Task: estimate the r2SCAN+U result for MoCoRa2O6 [Fm-3m].
Answer: volume per atom 13.9 A^3/atom

Q: What does DFT (r2SCAN) give for Y3Pt2Zn4 [C2/m]?
A: The real part of the dielectric function at 633 nm is -9.9 and the imaginary relative permittivity (2nk) at 633 nm is 12.

Task: estimate the r2SCAN+rVV10 result for AlInF4 [C2/m].
Answer: average volume of indium atoms by Bader partitioning 29.3 Å3, average volume of aluminum atoms by Bader partitioning 3.0 Å3 and average volume of fluorine atoms by Bader partitioning 14.3 Å3

Task: estimate the DFT (r2SCAN) result for MnFeCo2 [P4/mmm].
Answer: site-resolved magnetic moment (Mn) 3.25 μB, site-resolved magnetic moment (Fe) 2.96 μB and site-resolved magnetic moment (Co) 1.74 μB

Task: estimate the DFT (r2SCAN) result for AgZnIrF6 [P-31c].
Answer: average volume of silver atoms by Bader partitioning 20.3 Å3, average volume of zinc atoms by Bader partitioning 8.9 Å3, average volume of iridium atoms by Bader partitioning 14.5 Å3 and average volume of fluorine atoms by Bader partitioning 14.0 Å3

Q: What does DFT (r2SCAN) give for Al3RhLa3Ge2 [P-62m] (remark: metallic, and in good metals electrons carry most of the heat)?
A: The electron thermal conductivity k_e at 300 K (WF law) is 11 W/m-K, the B/G is 1.76, the longitudinal sound velocity is 4.79 km s⁻¹, the transverse sound velocity is 2.72 km s⁻¹, the mean acoustic wave velocity is 3.03 km s⁻¹, the Θ_D is 319 K and the amorphous limit of the lattice thermal conductivity is 0.71 W/m-K.

Q: What does DFT (r2SCAN) give for GaZn5Ir6 [Immm]?
A: The average Ir Bader charge is -0.67 e, the average Zn Bader charge is 0.63 e and the average Ga Bader charge is 0.87 e.

Task: estimate the DFT (r2SCAN) result for monoclinic YbO2H.
Answer: single-crystal elastic constant C11 208 GPa, single-crystal elastic constant C12 83.4 GPa, single-crystal elastic constant C13 92.7 GPa, single-crystal elastic constant C22 204 GPa, single-crystal elastic constant C23 60.6 GPa and single-crystal elastic constant C33 218 GPa

Q: What does r2SCAN shifted to the HSE06 gap give for YAu3F12 [R-3c]?
A: The n(0) is 1.66, the optical permittivity ε_opt is 2.75, the n at 589 nm is 1.68, the birefringence Δn at long wavelengths is 0.146, the Δn at 589 nm is 0.159 and the constringence is 39.

Q: What does r2SCAN shifted to the HSE06 gap give for NaCm(SeO4)2 [P-1]?
A: The photon energy at which the direct absorption coefficient reaches 1 μm⁻¹ is 6.08 eV, the calculated absorption threshold measured from the band-gap energy is 0.58 eV, the photon energy at which the direct absorption coefficient reaches 10 μm⁻¹ is 6.78 eV, the 589 nm absorption coefficient due to k-conserving transitions is 0.00 per μm and the η_max of an ideal 0.5 μm thick solar cell (direct transitions only) is 0.0 %.

Task: estimate the hybrid DFT (HSE06) result for SnPd2Ge [P21/c].
Answer: calculated band gap E_g 0.00 eV

Task: estimate the r2SCAN+rVV10 shifted to the HSE06 gap result for BiFrPo2 [R-3m].
Answer: RI at 589 nm (polarization ⊥ c) 4.78 and n_c(589 nm) 4.41